DFT results

Calculations on ilmenite-type LiNbO3 (space group R-3, #148) with DD-RSH-CAM with spin-orbit coupling yield a theoretical excess of the least direct gap over the band gap by DD-RSH-CAM of 0.00 eV.
With DD-RSH-CAM with spin-orbit coupling, we obtain for Cs2 F6 Hf1 (space group P-3m1, #164) a theoretical excess of the least direct gap over the band gap by DD-RSH-CAM of 0.00 eV.
With DD-RSH-CAM with spin-orbit coupling, we obtain for AgGeSiP3 (space group Cc) a theoretical excess of the least direct gap over the band gap by DD-RSH-CAM of 0.30 eV.
Calculations on Cd2AuAlSe4 (space group I-42m) with DD-RSH-CAM with spin-orbit coupling yield a theoretical excess of the least direct gap over the band gap by DD-RSH-CAM of 0.00 eV.
With DD-RSH-CAM with spin-orbit coupling, we obtain for KCdAs (space group P4/nmm) a theoretical excess of the least direct gap over the band gap by DD-RSH-CAM of 0.02 eV.
With DD-RSH-CAM with spin-orbit coupling, we obtain for As2 Sr1 Zn2 (space group P-3m1, #164) a theoretical excess of the least direct gap over the band gap by DD-RSH-CAM of 0.10 eV.
With DD-RSH-CAM with spin-orbit coupling, we obtain for Mg1 O4 Te1 (space group Cmcm, #63) a theoretical excess of the least direct gap over the band gap by DD-RSH-CAM of 0.00 eV.
With DD-RSH-CAM, we obtain for SmBiS3 (space group Pnma) (remark: 4f levels left out) a theoretical excess of the least direct gap over the band gap by DD-RSH-CAM of 0.00 eV.
Calculations on Al2 As1 Sb1 (space group I-42d, #122) with DD-RSH-CAM with spin-orbit coupling yield a theoretical excess of the least direct gap over the band gap by DD-RSH-CAM of 0.00 eV.
With DD-RSH-CAM with spin-orbit coupling, we obtain for BiTaO4 (space group P-1) a theoretical excess of the least direct gap over the band gap by DD-RSH-CAM of 0.01 eV.
With DD-RSH-CAM with spin-orbit coupling, we obtain for orthorhombic-I ZrO2 (space group Pbca) a theoretical excess of the least direct gap over the band gap by DD-RSH-CAM of 0.16 eV.
With DD-RSH-CAM with spin-orbit coupling, we obtain for Bi1 Hf1 K1 O6 Sr1 (space group F-43m, #216) a theoretical excess of the least direct gap over the band gap by DD-RSH-CAM of 0.05 eV.
Calculations on O8 Si1 Sn6 (space group P6_3mc, #186) with DD-RSH-CAM with spin-orbit coupling yield a theoretical excess of the least direct gap over the band gap by DD-RSH-CAM of 0.00 eV.
Calculations on Ca2 Ge7 O16 (space group P-4b2, #117) with DD-RSH-CAM with spin-orbit coupling yield a theoretical excess of the least direct gap over the band gap by DD-RSH-CAM of 0.00 eV.
Calculations on Al2 Hf1 O5 (space group Cmcm, #63) with DD-RSH-CAM with spin-orbit coupling yield a theoretical excess of the least direct gap over the band gap by DD-RSH-CAM of 0.00 eV.
With DD-RSH-CAM with spin-orbit coupling, we obtain for SrCd2P2 (space group P-3m1) a theoretical excess of the least direct gap over the band gap by DD-RSH-CAM of 0.00 eV.